formula, system, method, remark, "O 1s binding energy shift without final-state effects, relative to the O average in the defect-free film [eV]", initial-state oxygen 1s core-electron binding energy minus that of the same atom without the defect [eV]
amorphous form of InGaZnO4, "O atom (bonded to 4 In; 3.64 Å from the defect) at an O vacancy (charge +2; the missing O was bonded to 1 In, 1 Ga and 1 Zn; nearest metals In at 2.1 Å, Ga at 2.3 Å, Zn at 2.4 Å, In at 3.0 Å and In at 3.4 Å)", r2SCAN, "not checked against measurements; a learned potential made the glass; without the cell's charged background, about 0.2 eV higher per unit of positive charge; with the core hole its sign may differ", 0.52, 0.10
amorphous 4:2:3 indium-gallium-zinc oxide, "O atom (bonded to 1 In, 1 Ga and 1 Zn; 3.31 Å from the defect) at interstitial H (charge -1; as a hydroxyl; nearest metals Zn at 2.3 Å, Ga at 2.5 Å, Zn at 2.6 Å, In at 2.8 Å and Zn at 2.9 Å)", r2SCAN, "not checked against measurements; a learned potential made the glass; it may ionize in a larger cell; metals trap two of the electrons, and in HSE06 such forms are almost never as stable as charge +1; includes a lasting rearrangement of the glass; without the cell's charged background, about 0.2 eV higher per unit of positive charge; with the core hole its sign may differ", 0.11, 0.19